First-principles data

| compound | symmetry | case | theory | remark | formation energy per atom [eV atom⁻¹] |
|---|---|---|---|---|---|
| Ca3C | Cmme | - | r2SCAN+SOC | doubtful: it includes the strain energy of another functional's geometry | 0.38 |
| Ca4ClPSe2 | I4/mmm | - | r2SCAN | - | -2.12 |
| Ba2N5Zr2 | P4/mmm | - | r2SCAN | - | -0.99 |
| Al3IrMo3Pt | P3 | P3-ordered, unlike-pair fraction 58% | r2SCAN+rVV10 | - | -0.26 |
| BeHg4S2Se3 | Imm2 | - | HSE06 | doubtful: it includes the strain energy of another functional's geometry | -0.35 |
| GePd2Si3Ti4 | Amm2 | - | HSE06 | - | -0.83 |
| Al3AsGaP3 | Pm | - | r2SCAN | - | -0.66 |
| PtRhV2 | P4/mmm | - | PBEsol | - | -0.48 |